DFT results

inward diffusion of O at the stepped Rh(211) surface, the most weakly bound atom of an adsorbed layer of 5.6 O atoms/nm² (4 per cell), with the others left on the surface, from its most stable site on the surface to that up to 2.15 Å deep | r2SCAN+rVV10 on rescaled rev-vdW-DF2 geometries (remark: not checked against measurements; the slab may have a lower magnetic state) | overall barrier (without zero-point energy) 2.46 eV
zirconium orthosilicate in I4₁/amd, P(Si)–Va(Si) pair, lowest formation energy configuration for each q | DD-r2SCAN (remark: the supercell may bias an open shell's anisotropy; not checked against measurements) | lowest principal value of the elastic dipole (positive if it expands the crystal) (charge 0) 1.6 eV | middle principal value of the elastic dipole (positive if it expands the crystal) (charge 0) 3.0 eV | highest principal value of the elastic dipole (positive if it expands the crystal) (charge 0) 12.0 eV
a-SiO₂, 1.4 free OH per square nanometre, ligand transfer O* + SOF2 → O-SOF* + F*, which hands F to a top Si atom (originally bonded to 4 O), 1.45 nm² surface cell | r2SCAN+rVV10 (remark: not checked against measurements; one patch of a glass that a learned potential made; the site is in a strained three-membered ring; the surface is metastable, as it has a lower form) | activation barrier (from the adsorbed state) 1.26 eV | transition-state energy (relative to the separated reactants) 0.77 eV | reverse barrier 2.74 eV | overall barrier (largest rise from any state to a later one) 1.26 eV
free-standing rutile (P42/mnm) GeO₂(110) slab with 4 cation layers, 2×1 in-plane cell, uptake of 2 HF per face per 36 Å² | r2SCAN+rVV10 (remark: not checked against measurements) | change from the bulk in the spacing between cation layers 1 and 2 (counted from the surface, mean of both faces) 0.0 % | change from the bulk in the spacing between cation layers 2 and 3 (counted from the surface, mean of both faces) -0.1 %
sapphire (aluminium oxide), Alᵢ, q = +3, point group S₆ | PBEsol at r2SCAN's lattice | mean distance from Al to 6 O neighbours (for the defect's Al) 1.863 Å
La+Ta co-substituted ZrO₂ with the tetragonal P42/nmc structure (cation-site fractions: 6.25% La, 6.25% Ta), epitaxially strained to the (001) plane of the polar phase at +2% biaxial strain, in its own lowest-energy orientation, single Zr₂₈La₂Ta₂O₆₄ SQS | HSE06 on r2SCAN+rVV10 geometries (remark: not checked against measurements; the tetragonal cell is distorted, and is tetragonal only on average) | highest filled level relative to the polar Pca21 film's (aligned at the anions) -0.07 eV | lowest empty level relative to the polar Pca21 film's (aligned at the anions) 0.20 eV
a-GaZnO (Ga:Zn = 1:1), Ga atom (bonded to 4 O; 3.85 Å from the defect) (the lower in coupling of 2 such) at an O vacancy holding two H (charge +2; as one H on metal and a hydroxyl; the missing O was bonded to 2 Ga and 1 Zn; nearest metals Zn at 1.7 Å, Ga at 1.8 Å, Ga at 3.0 Å, Ga at 3.1 Å and Ga at 3.6 Å) | r2SCAN (remark: such values missed their lab check; a learned potential made the glass; includes a lasting rearrangement of the glass; the sign means little, as η is near 1) | quadrupole coupling C_Q of ⁷¹Ga 8.2 MHz | field-gradient asymmetry η 0.92
pristine In₀.₅Ga₀.₅As(110), F atom (bonded to Ga of the surface) of reacted XeF2 (split into Xe (with no bond to the surface), F (on Ga) and F (on As)), θ = 0.69 nm⁻² | PBEsol ΔSCF on r2SCAN+rVV10 geometries (remark: not checked against measurements; the alloy is an ordered stand-in; other products may be lower) | core-level F 1s binding-energy shift (relative to F bonded to Xe in gaseous XeF2) -3.38 eV
rock salt ZnO with Ga on 12.5% of the cation sites and compensating vacancies on 6.25% of the cation sites, stress-free, one quasi-random Zn39Ga6O48 cell | LDA (remark: the same calculation in r2SCAN+rVV10 missed its lab check) | energy relative to the wurtzite phase 113.8 meV per formula unit
GaN(101̄0) fully covered with Ga-NH₂ and N-H groups (one NH₂ per top Ga, one H per top N), Hf atom (in C6H18HfN3; bonded to 3 N, and to 2 N of the surface) of the adsorbed product of the step N-H* + Hf(NMe2)4 → N-Hf(NMe2)3* + HNMe2, θ = 1.01 nm⁻² | r2SCAN ΔSCF on r2SCAN+rVV10 geometries (remark: its lab check passed, but had no case like this; its calibration, in a metal, may not carry over; the product may have lower forms; less sure for a transition metal in a compound) | core-level Hf 4f7/2 binding energy (from the vacuum level of the adsorbate-free surface, calibrated to one measured line) 19.04 eV
wurtzite-phase ZnO in which sulfur occupies 8.33% of the anion positions, no external stress, supercell composition Zn₄₈O₄₄S₄ | LDA (remark: not checked against measurements) | static permittivity perpendicular to c (at fixed strain) 9.53 | static permittivity along c (at fixed strain) 10.45
wurtzite aluminum nitride, Be(Al)–Mg(Al) pair, charge 0, spin 1, about C1 symmetry, nucleus: Al with 4 N at 1.87 to 1.92 Å, 3.79 Å from the atom with the most spin | PBEsol on HSE06 geometries | quadrupole coupling eQVzz/h of ²⁷Al 4.32 MHz | net spin on the atom (in its Voronoi cell) 0.003 electrons